Simulation summary

Crystal  Symmetry  System  Functional  Result
SrFe2S4  I422  -  r2SCAN linear response  magnon bandwidth by linear response 223 meV; Curie-Weiss temperature by linear response -2008 K; magnon speed by linear response 102.3 km/s; mean-field Néel temperature by linear response 1851 K
KCo4O8  I4/m  double counting: following, kelvin: 600  PBEsol+DMFT at 600 K, paramagnetic  paramagnet's gap by DMFT 0.0 eV; mass enhancement by DMFT 1.9; electronic heat capacity coefficient γ by DMFT, per formula unit 98.9 mJ/(mol K²); paramagnet's largest lasting local moment along one axis by DMFT 0.5 μB; largest instantaneous local moment along one axis by DMFT 1.46 μB
KCu2NbS4  P2  -  r2SCAN meta-GGA  density 3.18 g/cm³; energy above competing phases 7 meV/atom; cohesive energy 4.35 eV/atom
Na2Cu2TeO6  C2/m  -  GGA-PBE  calculated least direct gap 1.01 eV